| crystal | symmetry | system | functional | remark | ⁸⁹Y isotropic hyperfine coupling constant [MHz] | ⁸⁹Y dipolar hyperfine coupling constant T (A∥ = A_iso + 2T) [MHz] |
|---|---|---|---|---|---|---|
| HfZrO4 | Pc | La on Hf's site next to Y on Zr's site, polar orthorhombic phase, Hf and Zr in alternate (001) planes, charge -1, spin 1/2, about C1 symmetry, nucleus: Y with 7 O at 2.16 to 2.37 Å, part of the defect, 6.97 Å from the atom with the most spin | DD-PBE0 on HSE06 geometries | this charge is never the stable one; the defect's images may have set the spin's place; the isotropic part lacks core polarization | 0.10 | -0.02 |
| monoclinic HfO2 | P21/c | defect pair of a Zr-on-Hf substitution and an Y-on-Hf substitution, charge 0, spin 1/2, about C1 symmetry, nucleus: Y with 7 O at 2.16 to 2.37 Å, part of the defect, 2.37 Å from the atom with the most spin | PBEsol on HSE06 geometries | the isotropic part lacks core polarization | 2.25 | -0.03 |
| cubic Y2O3 | Ia-3 | Cl on O's site, charge -1, spin 1, about C1 symmetry, nucleus: Y with 6 O at 2.27 to 2.33 Å, 3.62 Å from the atom with the most spin | DD-PBE0 on HSE06 geometries | hardly checked against measurements for such a metal; the orbital term is left out, and may be large; the isotropic part lacks core polarization | -11.8 | -0.75 |